Calculated properties

We ran HSE06 on PbHg4Se5 (Imm2) and found that its cell volume per atom is 31.4 A^3/atom.
When Ti3Ta2NbV3Ru3 (Cmm2) is calculated with r²SCAN+rVV10, the E_f is -0.36 eV atom⁻¹.
When ordered Cd0.5Zn0.5Se0.5Te0.5 (R3m, No. 160) (under biaxial strain of +1.6% in the (10-10) plane) is calculated with PBEsol, the strain energy per atom is 3.312 meV per atom and the mean in-plane stress σ∥ (positive = tensile) is 1.296 GPa.
When MoFe2Ni (P4/mmm, No. 123) (pressurized to 2.5 GPa) is calculated with PBEsol+SOC (remark: doubtful), the magnetic moment per atom is 0.45 Bohr magnetons per atom.
When Y3Zn2Al (P4/mmm, No. 123) is calculated with SevenNet-0 (machine-learned potential) (remark: without LO-TO splitting), the highest phonon wavenumber at q = 0 (without LO–TO splitting) is 210 cm^-1.
When SrMg2Sn2 (I4/mmm, No. 139) (+2.4% uniaxial strain parallel to [110]) is calculated with LAK, the cell volume per atom is 29.3 A^3/atom.
We ran PBEsol on Ba4SbBr5 (Immm) and found that its average electron effective mass is 0.43 m_0.
We ran LDA on Sn5GeSi3C (Cm, No. 8) (under biaxial strain of -1.5% in the (001) plane) and found that its cell volume per atom is 23.2 A^3/atom.
When In2AlGaS6 (P1) is calculated with PBEsol+D3(BJ) (remark: doubtful), the hole effective mass (harmonic mean over directions) is 0.553 m_0.
We ran PBEsol on ordered Mg0.25Zn0.75O (P-43m, No. 215) (pressurized to 4 GPa) (remark: without LO-TO splitting) and found that its highest phonon wavenumber at q = 0 (without LO–TO splitting) is 551 cm^-1.
We ran r2SCAN on SrMg2Cu (R3m) and found that its N(E) within ~0.2 eV of EF is 0.628 states/eV per atom, its mean carrier speed at the Fermi energy is 5.861 10⁵ m/s, its Drude ħω_p (rms average over x, y and z) is 5.256 eV, its bare in-plane plasma frequency ωp,ab is 5.825 eV, its Drude plasma energy ħω_p along the c axis is 3.874 eV and its direction-averaged ρλ is 12.92 10⁻¹⁶ Ω m².
We ran PBEsol on LuAl2Si2 (P-3m1, No. 164) (under biaxial strain of +1.6% in the (0001) plane) and found that its cell volume per atom is 19.2 A^3/atom.